Compound & Space group & System & Method & Remark & E_surf [J m⁻²] & measured \\
\hline
MgO & Fm-3m & (110) surface, 11.9 Å film & MACE-MPA-0 (machine-learned potential) & - & 1.98 & MgO (Fm-3m): mean surface energy 1 J/m² (298 K) \\
CaF2-type cobalt disilicide(1 1 1) & - & 12.4 Å thick & DFT (PBE) & - & 1.44 & - \\
chalcopyrite CdSnAs2 & I-42d & (110) surface, 4.3 Å film & DFT (PBE) & doubtful: it includes the strain energy of another functional's geometry & 0.37 & - \\
Mg6SiSn2(0 0 1) & Immm & 14.0 Å thick & PET-MAD-S 1.6 (machine-learned potential) & - & 0.76 & - \\
CuTa(11-20) & R-3m & 8.3 Å thick & DFT (PBEsol) & - & 2.19 & - \\
magnesium tantalate (MgTa2O6) & P4_2/mnm & (0 0 1) surface, 18.4 Å thick & SevenNet-l3i5 (machine-learned potential) & - & 1.93 & - \\
HfCu2P2(10-11) & P-3m1 & 8.6 Å thick & RPBE & doubtful: it includes the strain energy of another functional's geometry & 1.47 & - \\
Al2NiCo(1 1 0) & P4/mmm & 6.1 Å thick & SevenNet-l3i5 (machine-learned potential) & - & 1.61 & - \\
AlTa(11-20) & R-3m & 5.8 Å thick & DFT (PBE) & - & 1.83 & - \\
TiWO4(0 0 1) & P2/c & 7.3 Å thick & DFT (PBE) & - & 1.05 & - \\
AlAu4(10-11) & R-3m & 7.7 Å thick & PET-OMat-S (machine-learned potential) & - & 0.77 & - \\
NbVO4(1 0 0) & I-4m2 & 5.8 Å thick & MACE-MPA-0 (machine-learned potential) & - & 0.84 & - \\
monoclinic cobalt monogermanide(1 0 0) & C2/m & 11.4 Å thick & SevenNet-l3i5 (machine-learned potential) & - & 1.61 & - \\
Ti2SiGe(0 1 0) & P-6m2 & 5.2 Å thick & PET-OMat-S (machine-learned potential) & - & 1.47 & - \\
Y2Sc2InN5 & C2/m & (100) surface, 4.8 Å film & PET-OMat-S (machine-learned potential) & - & 2.48 & - \\
monoclinic ZrO2 & P21/c & (010) surface, 5.2 Å film & PET-OMAD-S+D3(BJ) (machine-learned potential) & - & 2.94 & ZrO2 (monoclinic, P21/c): mean surface energy 2.9 J/m² (surface enthalpy, hydrated surface, averaged over facets, calorimetry on nanoparticles) \\
rock-salt BaO & Fm-3m & (001) surface, 5.5 Å film & r2SCAN meta-GGA & - & 0.33 & - \\
MoB & I41/amd & (110) surface, 6.5 Å film & DFT-LDA & - & 3.17 & - \\
tetragonal lanthanum dicarbide(0 0 1) & - & 9.8 Å thick & r2SCAN meta-GGA & doubtful: it includes the strain energy of another functional's geometry & 0.90 & - \\
β-cristobalite silica(1 1 0) & I-42d & 7.1 Å thick & DFT (PBE) & doubtful: it includes the strain energy of another functional's geometry & 1.88 & SiO2 (amorphous): mean surface energy 0.27 J/m² (surface enthalpy) \\
VTiO4(1 0 0) & I-4m2 & 3.8 Å thick & DFT (PBE) & - & 0.38 & - \\
dhcp aluminum(10-10) & P6_3/mmc & 12.4 Å thick & r2SCAN meta-GGA & doubtful: it includes the strain energy of another functional's geometry & 0.92 & Al (Fm-3m): mean surface energy 1.08 J/m² (polycrystal) \\
SnSiO4 & I-4 & (100) surface, 10.5 Å film & MACE-MPA-0 (machine-learned potential) & - & 0.70 & - \\
Ni3CoB2(1 1 0) & Fmm2 & 5.4 Å thick & DFT (PBEsol) & doubtful: it includes the strain energy of another functional's geometry & 3.13 & - \\